DFT results

When the recoil ejection of HfF from the surface of a-HfO$_{2}$ with OH at 6.7 per nm², then fluorine-substituted (F for OH, 6.7 per nm²) (kick along the outward normal to the group HfF as a whole with ligands that it shared with its neighbours, which has 4 Hf-O, 2 Hf-F and 1 F-Hf bonds to the surface and whose Hf lies 3.49 Å below the highest atom, 1.19 nm² cell at 0 K) is calculated with DFT (r2SCAN) (remark: a learned potential made the glass), the mean partial charge from Bader analysis on the fluorine attached to it before momentum transfer is -0.73 e, the mean partial charge from Bader analysis on the hafnium attached to it before momentum transfer is 2.71 e and the mean partial charge from Bader analysis on the oxygen attached to it before momentum transfer is -1.30 e.